single CO molecule on suspended graphene with one H-terminated nanopore (ten atoms of two adjacent rings missing, one H on each of 8 rim atoms) | RPBE-D3(0) on r2SCAN+rVV10 geometries (remark: r2SCAN+rVV10 missed its lab check on the few such cases measured; partly strain, at r2SCAN+rVV10's lattice constant) | energy difference between the permeation transition state and the physisorbed state: 0.12 eV
one NH3 molecule on free-standing monolayer h-BN with a triangular nine-atom hole (six B and three N) whose 9 rim atoms each carry one H | HSE06-D3(BJ) on r2SCAN+rVV10 geometries (remark: r2SCAN+rVV10 missed its lab check on the few such cases measured; partly strain, at r2SCAN+rVV10's lattice constant) | energy difference between the permeation transition state and the physisorbed state: 0.252 eV